Simulation summary

## β-Si3N4(0001) (NH2: 6.0 nm⁻², NH: 6.0 nm⁻²), band of the antisymmetric C-H stretch of CH3 bonded to C (4 modes per cell) at the reacting site after the step N-H* + Hf(MeCp)2Me(OMe) → N-Hf(MeCp)2(OMe)* + CH4, supercell cross-section 1.5 nm²
r2SCAN+rVV10 results
remark: not checked against measurements; the product may have lower forms
infrared intensity per cell for polarization perpendicular to the surface: 10 km/mol

## CH3NH_ads on cobalt (0001)
optB88-vdW//rev-vdW-DF2 results
remark: the same calculation in rev-vdW-DF2 missed its lab check
formation energy relative to CH4(g), NH3(g) and H2(g): 0.43 eV